crystal, space group, system, expt., theory, remark, result
a-InGaZnO (In:Ga:Zn = 1:4:1), -, "O atom (bonded to 1 In and 2 Ga; 2.95 Å from the defect) at an O vacancy (charge 0; the missing O was bonded to 3 Ga; nearest metals Ga at 1.2 Å, Ga at 1.7 Å, Ga at 3.0 Å, Zn at 3.1 Å and Ga at 3.5 Å)", -, LAK on r2SCAN geometries, such values missed their lab check; a learned potential made the glass, ¹⁷O NMR quadrupolar coupling parameter C_Q 2.50 MHz
bixbyite In2O3, -, "nitrogen interstitial, charge +2, spin 1/2, about C1 symmetry, nucleus: O with 1 N at 1.34 Å and 2 In at 2.27 to 2.32 Å, 1.34 Å from the atom with the most spin", -, HSE, -, isotropic part of the ¹⁷O hyperfine tensor -17.7 MHz; uniaxial hyperfine constant b of the oxygen-17 nucleus (A∥ = a + 2b) -28.2 MHz; eQV_zz/h at the ¹⁷O nucleus -11.4 MHz; EFG asymmetry parameter η 0.22; atomic spin population (Voronoi partitioning) 0.154 electrons; s-projected spin magnetization within the atom's PAW sphere 0.003 electrons
"Si0.5Ge0.5(100), with OH on each dimer's Si and H on its Ge, on alternate sides of the row", -, "band of the Si-O stretch of OH bonded to Si (2 modes per cell) at the reacting site after the step O-H* + MoO2Cl2 → O-MoO2Cl* + HCl, 1.2 nm² supercell", -, rev-vdW-DF2, not checked against measurements; one random arrangement of the alloy; the product may have lower forms, infrared intensity per cell for polarization perpendicular to the surface 36 km/mol
zinc-blende GaAs, "F-43m, no. 216", "silver substitutional on gallium, net magnetization 2 μB (q = 0), 1 μB (q = -1)", "GaAs (F-43m): defect level above the valence band 0.24 eV (for Ag, acceptor, substitutional on Ga site, optical absorption), defect level above the valence band 0.238 eV (for Ag, acceptor, substitutional on Ga site, luminescence)", r²SCAN, this method missed its lab check, (0/-) defect level above the top of the valence band 0.23 eV; (0/-) defect level below the bottom of the conduction band 0.73 eV
amorphous In-Ga-Zn oxide (In:Ga:Zn = 1:3:6), -, "O atom (bonded to 1 In and 2 Ga at 1.84 to 2.11 Å), defect-free, quenched sample 8", -, r²SCAN, such values missed their lab check; a learned potential made the glass, ¹⁷O NMR quadrupolar coupling parameter C_Q 4.80 MHz; EFG asymmetry parameter η 0.44
AlGaTe3 quintuple layer of α-In2Se3 type (Te-Ga-Te-Al-Te from the top), -, "vs. polar structure (tetrahedral metal below), oppositely polarized structure, lattice relaxed separately", -, r²SCAN, "not checked against measurements; the gap closes away from the polar form, so it's sensitive to the k-mesh; the polar form is unstable", relative energy with respect to the polar structure -363.59 meV per 5-atom cell
amorphous SiO2 on amorphous InGaZnO4 (model 2), -, "O atom (bonded to 1 H at 0.99 Å, 1 Zn at 1.98 Å and 1 In at 2.01 Å; bonded to the added H; 0.9 Å into the amorphous InGaZnO4 from the interface) at a Ga vacancy with added H (charge 0; 1.3 Å into the amorphous InGaZnO4 from the interface) in a stack", -, HSE06 ΔSCF, atoms' shifts narrowly missed their lab check; one small model of the interface; includes a wider rearrangement of the stack; atoms move off their sites, defect-induced shift in the O 1s binding energy of the same atom 0.60 eV
corundum (Al2O3), -, "technetium substitutional on aluminum, charge +3, spin 1/2, about C1 symmetry, nucleus: Al with 6 O at 1.79 to 2.11 Å, 2.91 Å from the atom with the most spin", -, HSE, the isotropic part lacks core polarization, ²⁷Al isotropic hyperfine coupling constant 17.4 MHz; axial part b of the aluminum-27 hyperfine interaction (A∥ = A_iso + 2b) 1.77 MHz
short-circuited W(110)/wurtzite Al0.67Sc0.33N(0001)/W(110) capacitor, -, "8 cation planes thick, ordered alloy with zigzag chains of the rarer cation, bcc W strained to fit the film, abrupt single-domain model, with 2/3 N added for each outermost cation at its top interface, at the bottom electrode", -, PBEsol with a finer k-mesh on r2SCAN+rVV10 geometries, the same calculation in r2SCAN+rVV10 missed its lab check; an electrode reconstructed; includes any change in the interface's bonding, Δφ_Bn on switching P from pointing toward the electrode to pointing away from it -0.43 eV
clean GaN(11-20), -, "reaction AsH3(g) → AsH2* + H* (dissociative adsorption; AsH2 goes to the Ga atom and H to the N atom) at two bonded surface atoms (bare Ga and bare N), 1.14 nm² cell", -, transition-state theory on HSE06-D3(BJ)//r2SCAN+rVV10, r2SCAN+rVV10 missed its lab check on barriers; a higher saddle may lie on the way, "log10 of the reaction rate per free site (s⁻¹) from the gas phase at 1 Torr and 700 °C 2.0; log10 of the reaction rate per free site (s⁻¹) from the gas phase at 1 Torr and 900 °C 2.3; log10 of the reaction rate per free site (s⁻¹) from the gas phase at 1 Torr and 1100 °C 2.5; log10 k for the surface reaction of the adsorbed reactant (k in s⁻¹, 700 °C) 7.5; log10 k for the surface reaction of the adsorbed reactant (k in s⁻¹, 900 °C) 8.5; log10 k for the surface reaction of the adsorbed reactant (k in s⁻¹, 1100 °C) 9.2"
a-InGaZnO (In:Ga:Zn = 2:1:1), -, "O atom (bonded to 1 In, 1 Ga and 2 Zn; 2.84 Å from the defect) at an O vacancy holding one H (charge +1; as H on metal; the missing O was bonded to 3 In and 1 Zn; nearest metals In at 2.0 Å, Zn at 2.0 Å, In at 2.3 Å, In at 2.4 Å and Ga at 3.2 Å)", -, LAK on r2SCAN geometries, such values missed their lab check; a learned potential made the glass, ¹⁷O NMR quadrupolar coupling parameter C_Q 3.93 MHz
an O vacancy with 2 N in place of 2 O beside it near the interface of amorphous HfO2 on amorphous In3GaZn2O8, -, 0.1 Å into the amorphous HfO2 from interface 1, -, r²SCAN, one site in one model; shallow levels aren't counted; involves a charge at which two N have bonded as N2 or its anion; the defect moves or rebonds away from this site; includes a wider rearrangement of the stack, energetically favored charge state with the Fermi level at the top of the valence band of amorphous In3GaZn2O8 5 e
borosilicate glass with four B to 15 Si (modelled as Si30B8O72), -, "one He atom, at one cell's lowest site, centred 3.18 Å from the nearest atom of the undisturbed glass, closest contact He to O 3.19 Å", -, r2SCAN+rVV10, not checked against measurements; the glass is a bond-switching model, E(host + dissolved gas) − E(host) − E(free gas) -0.05 eV; zero-point energy correction to the solution energy 0.01 eV
manganese-doped germanium (Fd-3m) with a substitutional dopant concentration of 6.8×10²⁰ cm⁻³ (1.56 at.%), -, "neutral dopants on a regular lattice, r2SCAN cell of the dopant-free crystal, SOC off, L valley used for the CBM", -, HSE06 on r2SCAN geometries, not checked against measurements; its carriers are neither clearly free nor bound, "shift due to doping of the lowest-lying minority-spin state of the split conduction band minimum (CBM) -0.017 eV; weight of the conduction band minimum (CBM) state in its lowest split level, minority spin 7 %; shift due to doping of the second-lowest minority-spin level arising from the splitting of the conduction band minimum (CBM) 0.041 eV; spectral weight of the second-lowest CBM-derived level (minority spin) 72 %; shift on doping of the third-lowest level of the split conduction band edge (minority spin) 0.313 eV; spectral weight of the third-lowest level into which the conduction band edge splits, minority spin 11 %"
amorphous Ga-Zn-O with Ga:Zn = 1:2, -, "O atom (neighbours Zn at 1.88 Å (which has 4 O), Zn at 1.89 Å (3 O), Zn at 1.91 Å (4 O); 3.21 Å from the defect) at an O vacancy (charge 0; the missing O was bonded to 1 Ga and 3 Zn; nearest metals Zn at 1.6 Å, Zn at 1.7 Å, Ga at 1.8 Å, Zn at 2.3 Å and Zn at 3.5 Å)", -, r2SCAN with a full core hole, such values missed their lab check; a learned potential made the glass, O K-edge NEXAFS onset shift referenced to the same atom without the defect -0.16 eV; centre-of-gravity shift of the O K-edge absorption spectrum with respect to the same atom in the defect-free cell 0.17 eV
amorphous In-Zn-O with In:Zn = 1:2, -, "O atom (bonded to 1 In and 3 Zn; 3.37 Å from the defect) at an O vacancy (charge +2; the missing O was bonded to 1 In and 3 Zn; nearest metals Zn at 2.0 Å, Zn at 2.1 Å, Zn at 2.5 Å, In at 2.8 Å and In at 2.9 Å)", -, LAK on r2SCAN geometries, such values missed their lab check; a learned potential made the glass; includes a lasting rearrangement of the glass, ¹⁷O NMR quadrupolar coupling parameter C_Q -2.81 MHz
3C-SiC, "F-43m, no. 216", "carbon–vacancy complex (C_Si–Va_Si), ground-state structure at each charge state q", -, r²SCAN, the spin is unsure; not checked against measurements, "relaxation volume in charge state 0 -6.6 Å^3; min. slope of formation energy vs. (001) biaxial tensile strain across orientational variants of the defect, charge 0 50 meV/%; max. slope of formation energy vs. (001) biaxial tensile strain across orientational variants of the defect, charge 0 166 meV/%; rate of change of the formation energy with uniaxial-stress tensile strain along [110], q = 0, lowest value over orientations 5 meV/%; rate of change of the formation energy with uniaxial-stress tensile strain along [110], q = 0, highest value over orientations 98 meV/%"
amorphous Ga-Zn-O with Ga:Zn = 5:1, -, "O atom (bonded to 2 Ga and 2 Zn at 1.82 to 2.29 Å), pristine, quenched model 3", -, r²SCAN, "such values missed their lab check; a learned potential made the glass; the sign means little, as η is near 1", ¹⁷O NMR quadrupolar coupling parameter C_Q -3.37 MHz; EFG asymmetry parameter η 0.98
wurtzite ZnO, "P63mc, no. 186", "copper–gallium complex (Cu_Zn–Ga_Zn), charge +1, spin 1/2, about C1 symmetry, nucleus: Cu with 4 O at 1.91 to 2.20 Å, part of the defect and with the most spin", -, HSE, -, atomic spin population (Voronoi partitioning) 0.792 electrons; s-projected spin magnetization within the atom's PAW sphere 0.006 electrons; net p-electron spin within the atom's projector augmented-wave sphere 0.009 electrons; d contribution to the site's PAW-sphere spin magnetisation 0.765 electrons
near-interface N_O in an a-HfO2/a-InGa3Zn2O8 stack, -, "6.4 Å deep in the a-InGa3Zn2O8 layer measured from interface 1, bonded to 2 Ga and 1 In", -, HSE, one site in one model, "net spin moment, q = -1 0.00 μ_B; shortest bond length of the N atom, to Ga, charge state -1 1.863 angstrom; net atomic charge on the N atom from IAO population analysis, charge state -1 -1.05 e"
Ga2O3 (amorphous), -, "O atom (bonded to 3 Ga; 2.79 Å from the defect) at interstitial H (charge +1; as a hydroxyl; nearest metals Ga at 2.3 Å, Ga at 2.3 Å, Ga at 2.5 Å, Ga at 2.5 Å and Ga at 3.1 Å)", -, HSE06 on r2SCAN geometries, such values missed their lab check; a learned potential made the glass, ¹⁷O NMR quadrupolar coupling parameter C_Q 6.14 MHz
bare monoclinic HfO2(-111), -, "intact adsorbed Si2H6, coverage 0.76 per nm²", -, r2SCAN on r2SCAN+rVV10 geometries, "at best metastable, as a reacted form is lower", adsorbate-induced vacuum level shift relative to the adsorbate-free surface 0.20 eV
the reaction SiH2I2* → SiH2I* + I* on Si-terminated tetragonal WSi2(112) precovered with 4.8 CH3 per nm², -, 1.24 nm² cell, -, optB88-vdW//rev-vdW-DF2, not checked against measurements; the surface itself rearranges, reaction energy with each species adsorbed separately -0.05 eV
bilayer of GaSe-type In2SeTe (Se-In-In-Te from the bottom) in AbbA BaaB stacking, -, "sites labeled bottom to top, uppercase for anions and lowercase for cations", -, r2SCAN+rVV10, -, interlayer distance between facing atomic planes 3.294 angstrom; rigid-layer shear (C) mode frequency 11.3 cm-1; rigid-layer breathing mode frequency 21.8 cm-1
β-phase Si3N4 (0001) surface with areal densities of 6.0 NH2/nm² and 6.0 NH/nm², -, "band of the skeletal bend at C bonded to three C and Ru (2 modes per cell) at the reacting site after the step Ru(dmbd)(CO)3 → Ru(dmbd)(CO)2* + CO (dmbd = 2,3-dimethylbutadiene), 1.5 nm² supercell", -, r2SCAN+rVV10, the product may have lower forms, contrib. of named motion to band 32 %
a Si vacancy near the interface of Al2O3 on Si(001), -, "1.8 Å into the Si from interface 2, the lower (001) face of Si against Al2O3, at a site bonded to 4 Si", -, TASK, one site in one model; a metastable level in HSE06; includes a wider rearrangement of the stack; not converged with the cell's size; the same calculation in HSE06 missed its lab check, "ε(+2/+1) − E_VBM, Si 0.27 eV"
one W adatom on W(110) with substitutional Ir at x = 0.25 in the first atomic layer, -, -, -, transition-state theory on RPBE with r2SCAN+rVV10's prefactor, "not checked against measurements; the added element's arrangement is assumed; the prefactor is assumed, and may be tenfold off", adatom-surface atom exchange rate per path at 25 °C 1e-15 s⁻¹; adatom-surface atom exchange rate per path at 100 °C 3.3e-10 s⁻¹; adatom-surface atom exchange rate per path at 250 °C 0.00063 s⁻¹; adatom-surface atom exchange rate per path at 400 °C 1.9 s⁻¹
wurtzite BeO, "P63mc, no. 186", "phosphorus substitutional on beryllium, N_defect = 1e20 cm^-3, charge state +1, free-carrier scattering omitted", -, r2SCAN + T-matrix and Boltzmann transport, this method missed its lab check on dopants that give free carriers; the defect's scattering is probably a little low, average phonon-defect scattering rate at 3 THz due to force-constant changes only 52 ns⁻¹; average phonon-defect scattering rate at 4 THz due to force-constant changes only 290 ns⁻¹; average phonon-defect scattering rate at 6 THz due to force-constant changes only 99 ns⁻¹; average phonon-defect scattering rate at 8 THz due to force-constant changes only 110 ns⁻¹; average phonon-defect scattering rate at 12 THz due to force-constant changes only 150 ns⁻¹; average phonon-defect scattering rate at 16 THz due to force-constant changes only 180 ns⁻¹
the aqueous cleavage of the Si-O bond of Si(CH3)2(OH)-OSi(OH)3 (a cluster model of a low-k organosilicate) by HF with H3PO4, -, "3 further explicit waters, etchant at 1 mol/L, its parts already together, associative path", -, LC-ωPBE-D3(BJ)/SMD//B3LYP-D4, this method missed its lab check, "relative Gibbs energy of the pre-reactive complex (25 °C, separated reactants as zero) 11.9 kJ mol⁻¹; ΔG(separated reactants → TS1) for Si-F formation with 3 H transfers at 25 °C 81.0 kJ mol⁻¹; free-energy difference at 25 °C (first intermediate, an adduct, minus separated reactants) 54.6 kJ mol⁻¹; relative Gibbs energy of the adduct INT2 (25 °C, separated reactants as zero) 72.7 kJ mol⁻¹; ΔG of the product complex vs. separated reactants (25 °C) -0.1 kJ mol⁻¹"
gaseous Se(NH2)(OtBu), -, name: amido(tert-butoxo)selenium, -, G0W0@ωB97X-D3(BJ)//ωB97X-D3(BJ), -, "binding energy of occupied level 1, counted from the highest, with levels of like energy grouped 8.5 eV; binding energy of occupied level 2, counted from the highest, with levels of like energy grouped 10.0 eV; binding energy of occupied level 3, counted from the highest, with levels of like energy grouped 10.5 eV; binding energy of occupied level 4, counted from the highest, with levels of like energy grouped 11.7 eV; binding energy of occupied level 5, counted from the highest, with levels of like energy grouped 12.5 eV; binding energy of occupied level 6, counted from the highest, with levels of like energy grouped 12.8 eV"
a regular Si-N bond near the interface of nitrided SiO2 on Si(001), -, "1.5 Å into the amorphous SiO2 from interface 1, total charge 0, reaction: Si-N + HCl → Si-Cl + H-N", -, HISS, one path at one site in one model; may include a change elsewhere in the stack; not checked against measurements, "formation energy of the initial state from the neutral site and gas-phase HCl 0.89 eV; TS energy referenced to the separated reactants, neutral site and gas-phase HCl 3.91 eV; formation energy of the final state from the neutral site and gas-phase HCl 1.29 eV"
rock-salt ZrN, -, "vacancy-mediated niobium diffusion on the zirconium sublattice, path: the lowest for long-range travel", -, RPBE, not checked against measurements, migration barrier 4.00 eV